Computed values

At the r²SCAN+rVV10 level, C3H12NNaO8P2 (P-1) shows an elastic constant (C44) of 15.1 GPa, an elastic constant (C55) of 12.7 GPa, an elastic constant (C66) of 17.2 GPa, an elastic constant (C14) of 1.7 GPa, an elastic constant (C15) of 2.3 GPa and an elastic constant (C16) of -0.2 GPa.
According to r²SCAN+U+rVV10, NaIn2TiI6 (P1) has a hole mass (at 9° from [01−1]) of 1.8 m_e, a hole mass (at 22° from the normal to the bc plane) of 2.5 m_e and a hole mass (at 2° from [111]) of 20 m_e.